Calculated properties

| formula | space group | case | method | remark | result |
|---|---|---|---|---|---|
| (100)-oriented Si slab with a 2×1 reconstruction and every dimer atom singly terminated by Br | - | one impact of a neutral 5 eV Cl atom, normal incidence, aimed 0.1 Å from the highest Si atom, on a line passing 0.77 Å from an Br 2.1 Å above the top and 0.10 Å from an Si at the top, slab at 0 K, depths below the host's highest atom, negative above it | r2SCAN molecular dynamics | one trajectory, not a mean | kinetic energy of the slab (at 78.4 fs) 3.05 eV; kinetic energy of the slab (at 98.9 fs) 2.77 eV; kinetic energy of the slab (at 119.8 fs) 2.47 eV; kinetic energy of the slab (at 140.8 fs) 1.98 eV; kinetic energy of the slab (at 182.8 fs) 0.89 eV; kinetic energy of the slab (at 203.8 fs) 0.73 eV |
| (111) CdF2 surface | - | reaction CdBr* + F* + SiBr4(g) → CdBr2* + SiFBr3(g) at a top Cd atom (originally bonded to 7 F), surface unit cell of 1.50 nm² | ωB97M-V//r2SCAN+rVV10 | not checked against measurements | reaction energy of the ligand's uptake -1.48 eV |
| dissociation of cyclo[CH(SiCl2)CHCHCHCH]* into cyclo[CH(SiCl)CHCHCHCH]* and Cl* on Sc/Si-terminated ScSi(010) (c < a < b setting) | - | - | rev-vdW-DF2 | not checked against measurements | reaction energy (each species adsorbed separately) -0.26 eV |
| the reaction Ru(dmbd)(CO)3* → Ru(CO)3* + dmbd* on Ru(0001) precovered with 3.8 CO per nm² | - | 1.59 nm² cell, dmbd: 2,3-dimethylbutadiene | harmonic transition-state theory on r2SCAN+rVV10//rev-vdW-DF2 | the same calculation in rev-vdW-DF2 missed its lab check on clean surfaces' barriers; the barrier may be far too high, as the top wasn't joined to the reactant; no saddle, as the path falls straight to the products; may be too fast, as any rise to the separated fragments isn't counted | log10 of the reaction probability per collision from the gas (300 °C, if the layer doesn't block it) 0.0 |
| interstitial hydrogen close to the interface of a HfO2/SiO2 bilayer on (001)-oriented Si0.5Ge0.5 biaxially strained to the Si lattice constant | - | depth 1.3 Å into a-SiO2 above interface 1, the upper Si0.5Ge0.5(001) face, Si coordination 1 at charge +1 and 1 at charge -1 | TASK | one site in one model; one charge is only metastable; its rebonding leaves an atom further out short of a bond; the same calculation in HSE06 missed its lab check | transition level above valence band of Si0.5Ge0.5 (0/-1) -0.38 eV |
| monoclinic HfO2, space group P21/c, doped with yttrium (6.25% of cation sites) and containing 1.56% compensating oxygen vacancies | - | epitaxially strained to the (001) plane of the polar phase at -3% biaxial strain, in its own lowest-energy orientation, single Hf30Y2O63 SQS | HSE06 on r2SCAN+rVV10 geometries | not checked against measurements | highest filled level relative to the polar Pca21 film's (aligned at the anions) -0.14 eV; lowest empty level relative to the polar Pca21 film's (aligned at the anions) 0.07 eV |
| alpha-quartz SiO2 | - | Li–N complex (Li_i–N_O), overall spin moment 1 μB when the defect charge is +1, 0 μB when it is 0 | r²SCAN | - | mass-weighted displacement ΔQ between the charge states (+1/0) 1.87 amu^½ Å; largest displacement of an atom between the charge states (+1/0) 0.21 Å |
| the aqueous cleavage of the Si-O bond of Si(OH)3-OGe(OH)3 (a cluster model of SiGe's oxide) by HF2⁻ with NH4⁺ | - | 3 further explicit waters, etchant at 1 mol/L, its parts already together, associative path | r2SCAN-D4/SMD//B3LYP-D4 | this method missed its lab check; in ωB97M-V/SMD it lies below a neighboring minimum, so is no barrier from that side | Gibbs energy of the second transition state relative to the separated reactants (H transfer, 25 °C) 13.9 kJ/mol; Gibbs energy of the third transition state relative to the separated reactants (Si-O breaks, 25 °C) 18.9 kJ/mol |
| monoclinic HfO2 | P2_1/c, no. 14 | Nb–Lu complex (Nb_Hf–Lu_Hf), charge -1, spin 1/2, about C1 symmetry, nucleus: O with 3 Hf at 2.11 to 2.27 Å and 1 Nb at 2.21 Å, 2.21 Å from the atom with the most spin | DD-PBE0 on HSE06 geometries | - | isotropic ¹⁷O hyperfine coupling a 0.54 MHz; axial ¹⁷O hyperfine coupling b (A∥ = a + 2b) -3.28 MHz; quadrupole coupling eQVzz/h of ¹⁷O 1.10 MHz; net spin on the atom (in its Voronoi cell) 0.029 electrons |
| the gas-phase protolysis TaBr5 + CH3CH2OH → Ta(CH3CH2O)Br4 + HBr | - | - | r2SCAN-D4//ωB97X-D3(BJ) | the same calculation in ωB97M-V missed its lab check on transition metals' reaction enthalpies | reaction enthalpy at 298 K -45.2 kJ/mol |
| reaction Ir(EtCp)(chd)* → Ir(cyclo[C(CHCH3)CHCHCHCH])(chd)* + H* on Ir(211) precovered with 5.5 H per nm² | - | 1.82 nm² cell, chd: 1,3-cyclohexadiene | harmonic transition-state theory on rev-vdW-DF2 | this method missed its lab check on clean surfaces' barriers; may be too fast, as any rise to the separated fragments isn't counted | log10 of the reaction probability per collision from the gas (300 °C, if the layer doesn't block it) 0.0 |
| anatase TiO2 | I4_1/amd, no. 141 | Ti-site Cu, overall spin moment 2 μB when the defect charge is -1, 1 μB when it is -2 | DD-r2SCAN | such values missed their lab check | relaxation energy (charge -1, from the geometry of charge -2) 1.10 eV; Huang Rhys factor (charge -1, from the geometry of charge -2) 22; effective phonon energy (charge -1, along the -1/-2 configuration coordinate) 43 meV; relaxation energy (charge -2, from the geometry of charge -1) 0.93 eV; Huang Rhys factor (charge -2, from the geometry of charge -1) 23; effective phonon energy (charge -2, along the -1/-2 configuration coordinate) 33 meV |
| N vacancy near the interface of Si3N4 on the polar faces of Al0.25Ga0.75N | - | 5.5 Å on the a-Si3N4 side of interface 1, Al0.25Ga0.75N(0001) metal face, site bonded to 3 Si atoms | HSE | one site in one model; the defect moves or rebonds away from this site | net spin moment (charge state +1) 0.00 μB; shortest distance across the vacancy, Si-Si (charge state +1) 2.32 Å |
| TiO2 in the rutile structure with Dy on 1 of the Ti sites and H on 1 of the interstitial sites in 16 formula units | - | lowest in energy of the configurations sampled, zero-stress P1 structure, undistorted rutile axes a ≤ b, monodomain at 0 K with strain held fixed | GGA-PBEsol | the same calculation in r2SCAN+rVV10 missed its lab check; the rutile cell can't hold a distortion that may lower it; seems to include a switch that may be irreversible; the cell is polar, so this may be a frozen ferroelectric's response; undoped rutile TiO2 comes out much too soft | permittivity between fields of ±1 MV/cm (along c) 336; polarization induced by 1 MV/cm (along c, in the stiffer sense) 17.38 μC/cm²; energy density stored at 1 MV/cm (along c, in the stiffer sense) 7.47 J/cm³; polarization induced by 1 MV/cm (along c, in the softer sense) 41.98 μC/cm²; energy density stored at 1 MV/cm (along c, in the softer sense) 15.81 J/cm³ |
| GaInZnO4 | R3m, no. 160 | Zn-site As, ordered host, defect in charge state +1 | HSE06 (partly with r2SCAN force constants) + T-matrix | not checked against measurements; the defect's scattering is probably a little low; a charged defect's resonance can depend on the cell's size; the real, disordered material conducts heat much less well | lowest resonant phonon-scattering frequency (sharp or broad, from the scattering phase shifts) 1.9 THz |
| gas-phase insertion reaction of SiHCl with WBr5 giving W(SiHBrCl)Br4 | - | - | ωB97X-D3(BJ) | - | W-Br distance (reacting bond in the first reactant) 2.39 Å; W-Br Mayer bond order (reacting bond in the first reactant) 1.20; Hirshfeld charge on the W in the first reactant 0.39 e |
| bare Si0.5Ge0.5(100) with buckled dimers (p(2×2)) | - | etch step (*Ge)(*GeCl)(*Si)SiCl → (*Ge)(*Si)SiCl2 + *Ge (Cl moving from its neighbour; once the site has reacted with 1 Cl2), 1.22 nm² supercell | r2SCAN+rVV10 | its k-points omit Γ, so the gap may be too wide; one random arrangement of the alloy | highest occupied level of the slab (before the step, relative to vacuum) -5.67 eV; lowest unoccupied level of the slab (before the step, relative to vacuum) -5.00 eV |
| Si DB backed by three O atoms near the Si0.75Ge0.25(110)/SiO2 interface, Si0.75Ge0.25 strained to Si | - | 4.3 Å into the amorphous SiO2 from interface 2, total charge 0, reaction: Si-H + HF → Si-F + H2 | HISS + transition-state theory with a kT/h prefactor | one path at one site in one model; not checked against measurements | log10 of the zero-point-corrected forward rate per second (at 125 °C) -8.4; log10 of the zero-point-corrected forward rate per second (at 400 °C) 0.5 |
| silicon segregated at the Ir(111)∥Ti(0001) coincidence interface | - | 1.02 nm² of interface per solute atom, supercell with 16:13 surface cells, rotation angle 13.9°, in-plane strains in Ti of 2.7% and 2.7% | r²SCAN | not checked against measurements; an idealized interface, with no sites tried inside the Ti; the interface's composition is only metastable; a lower structure may exist | segregation energy from a substitutional site in bulk Ir (negative if bound) (most stable site) -0.18 eV |
| amorphous In-Ga-Zn oxide (In:Ga:Zn = 3:2:1) | - | O atom (bonded to 2 In and 2 Zn; 3.30 Å from the defect) at interstitial H (charge -1; as a hydroxyl; nearest metals In at 2.6 Å, Zn at 2.6 Å, In at 2.7 Å, Ga at 2.8 Å and Ga at 3.0 Å) | HSE06 on r2SCAN geometries | such values missed their lab check; a learned potential made the glass; it may ionize in a larger cell; metals trap two of the electrons, and in HSE06 such forms are almost never as stable as charge +1 | quadrupole coupling C_Q of ¹⁷O 3.21 MHz |
| β-Ga2O3 | C2/m, no. 12 | Ga-site Be, tetrahedrally coordinated Ga site, charge state +1, free-carrier scattering neglected, defect concentration 1 × 10²⁰ cm⁻³ | PBEsol (partly with r2SCAN force constants) + T-matrix and Boltzmann transport | the same calculation in r2SCAN missed its lab check on dopants that give free carriers; the defect's scattering is probably a little low | mean phonon-defect scattering rate from the force-constant change alone (1.5 THz) 9.5 ns⁻¹; mean phonon-defect scattering rate from the force-constant change alone (2 THz) 55 ns⁻¹; mean phonon-defect scattering rate from the force-constant change alone (3 THz) 69 ns⁻¹; mean phonon-defect scattering rate from the force-constant change alone (4 THz) 79 ns⁻¹; mean phonon-defect scattering rate from the force-constant change alone (6 THz) 120 ns⁻¹ |
| 4H-SiC | - | N–C complex (N_C–C_Si), most stable configuration of each charge state | HSE | not checked against measurements | transition level above the valence band top at a hydrostatic volume change of -1.5% (+1/0) 1.775 eV; transition level above the valence band top at a hydrostatic volume change of +1.5% (+1/0) 1.725 eV; transition level above the valence band top at -2% biaxial strain in the (001) plane (+1/0) 1.747 eV; transition level above the valence band top at +2% biaxial strain in the (001) plane (+1/0) 1.594 eV; transition level above the valence band top at -1% strain under uniaxial stress along [100] in the most favourable orientation (+1/0) 1.680 eV; transition level above the valence band top at +1% strain under uniaxial stress along [100] in the most favourable orientation (+1/0) 1.692 eV |
| amorphous indium gallium oxide with an atomic In:Ga ratio of 2:1 | - | In atom (bonded to 6 O; 3.87 Å from the defect) at an O vacancy holding one H (charge +1; as H on metal; the missing O was bonded to 1 In and 2 Ga; nearest metals Ga at 1.9 Å, Ga at 2.5 Å, In at 2.6 Å, In at 2.9 Å and Ga at 3.6 Å) | r²SCAN | such values missed their lab check, which had only other elements; a learned potential made the glass | quadrupole coupling C_Q of ¹¹⁵In 145 MHz; field-gradient asymmetry η 0.70 |
| amorphous In-Ga-Zn oxide (In:Ga:Zn = 10:1:1) | - | O atom (neighbours Ga at 1.85 Å (which has 5 O), In at 2.08 Å (5 O), In at 2.11 Å (5 O)), defect-free, quenched sample 7, 1 eV broadening, energy scale calibrated to ZnO's measured peak | LAK with a full core hole on r2SCAN geometries | not checked against measurements; a learned potential made the glass | peak cross-section of the O K-edge absorption (1st of 2 peaks) 1.07 Mb; peak cross-section of the O K-edge absorption (2nd of 2 peaks) 0.85 Mb |